Calculated properties

compound; symmetry; case; method; remark; result
CrAl2; P6/mmm, No. 191; -; r2SCAN+SOC; -; density of states within about 0.2 eV of the Fermi energy 0.614 states/eV per atom
Hf2RuCu; Fm-3m; +0.8% uniaxial strain along [110]; DFT (r2SCAN); -; "density of states within about 0.2 eV of the Fermi energy 0.670 states/eV per atom; average band velocity magnitude at EF 3.873 10⁵ m/s; strain-induced change in total energy 0.459 meV atom⁻¹; σ_uniaxial (tensile > 0) 1.095 GPa"
IrRh; I41/amd; -; DFT (r2SCAN); -; "density of states within about 0.2 eV of the Fermi energy 1.006 states/eV per atom; average band velocity magnitude at EF 5.370 10⁵ m/s; direction-averaged Drude plasma frequency 8.762 eV; free-carrier plasma energy in the ab plane 9.116 eV; intraband plasma frequency ωp (E ∥ c) 8.007 eV; ρ0λ averaged over transport directions 4.252 10⁻¹⁶ Ω m²"
CaCoMnGe2; I-4m2, No. 119; +1.5% (001) biaxial strain; DFT (LDA); -; "density of states within about 0.2 eV of the Fermi energy 0.717 states/eV per atom; spin polarisation near the Fermi level -42.67 %; largest on-site spin moment 2.142 μ_B"
LaNi2P2; I4/mmm; -; SCAN; -; density of states within about 0.2 eV of the Fermi energy 0.396 states/eV per atom
HfZrTa2N4; Pmm2; -; optB88-vdW; -; density of states within about 0.2 eV of the Fermi energy 0.313 states/eV per atom
Cu2SnSb; R3m; -; DFT (PBEsol); -; "density of states within about 0.2 eV of the Fermi energy 0.407 states/eV per atom; average band velocity magnitude at EF 9.552 10⁵ m/s; direction-averaged Drude plasma frequency 7.430 eV; free-carrier plasma energy in the ab plane 7.238 eV; intraband plasma frequency ωp (E ∥ c) 7.800 eV; ρ0λ averaged over transport directions 9.113 10⁻¹⁶ Ω m²"
LiIrBi2O6; R3, No. 146; -1.2% (11-20) biaxial strain; DFT (PBEsol); -; "density of states within about 0.2 eV of the Fermi energy 0.469 states/eV per atom; strain-induced change in total energy 1.341 meV atom⁻¹; average in-plane stress (tensile positive) -1.379 GPa"
Ti2GaN; R3m; on the lattice of Ti2AlN; DFT (r2SCAN); -; "density of states within about 0.2 eV of the Fermi energy 0.445 states/eV per atom; average band velocity magnitude at EF 3.555 10⁵ m/s; direction-averaged Drude plasma frequency 3.604 eV; free-carrier plasma energy in the ab plane 3.975 eV; intraband plasma frequency ωp (E ∥ c) 2.712 eV; ρ0λ averaged over transport directions 16.08 10⁻¹⁶ Ω m²"
Au2In3Sn; R3m, No. 160; -; PBEsol+SOC; -; density of states within about 0.2 eV of the Fermi energy 0.349 states/eV per atom
Ti2RuPtGa2; P-6m2, No. 187; -; LDA (VWN); -; density of states within about 0.2 eV of the Fermi energy 0.590 states/eV per atom
KAgBiCl6; C2, No. 5; -; hybrid DFT (HSE06); doubtful: the average over energy may be far from the value at the Fermi level itself, and can even change the other way; density of states within about 0.2 eV of the Fermi energy 0.589 states/eV per atom
Ba2Sb; I4/mmm, No. 139; -; DFT (r2SCAN); doubtful; density of states within about 0.2 eV of the Fermi energy 0.464 states/eV per atom
CuZn3Te4; P-43m, No. 215; +2% (110) biaxial strain; TM; doubtful: the k-mesh, or the interpolation on it, may be too coarse; density of states within about 0.2 eV of the Fermi energy 0.500 states/eV per atom
white tin (Sn); -; under uniaxial strain of +3% in the [110] direction, other dimensions fixed; hybrid DFT (HSE06); -; "density of states within about 0.2 eV of the Fermi energy 0.437 states/eV per atom; average band velocity magnitude at EF 13.93 10⁵ m/s"
HfNb2TaN4; P3m1, No. 156; -; DFT (LDA); -; density of states within about 0.2 eV of the Fermi energy 0.180 states/eV per atom
Ti4ZnInP2; P-6m2; -; rVV10+U; -; density of states within about 0.2 eV of the Fermi energy 0.703 states/eV per atom
RhCu; P4mm, No. 99; -; vdW-DF; -; density of states within about 0.2 eV of the Fermi energy 1.320 states/eV per atom
ZnMnSn; P4/nmm, No. 129; constrained to the MgMnSn lattice; DFT (PBEsol); -; "density of states within about 0.2 eV of the Fermi energy 0.715 states/eV per atom; spin polarisation near the Fermi level -23.03 %; largest on-site spin moment 2.762 μ_B"
Nb3AsP2; P-6m2, No. 187; -; r2SCAN+SOC; -; density of states within about 0.2 eV of the Fermi energy 0.219 states/eV per atom
HfTiAu; P4/nmm; -; HISS+SOC; -; density of states within about 0.2 eV of the Fermi energy 0.246 states/eV per atom
Ge3Sn6C; R3m, No. 160; -; DFT (r2SCAN); -; density of states within about 0.2 eV of the Fermi energy 0.131 states/eV per atom
LaCoP; I41md; +1.6% biaxial strain in the (001) plane; WC; -; density of states within about 0.2 eV of the Fermi energy 1.073 states/eV per atom
TiMo7; P4/mmm, No. 123; -1% (001) biaxial strain; BLYP; -; density of states within about 0.2 eV of the Fermi energy 0.530 states/eV per atom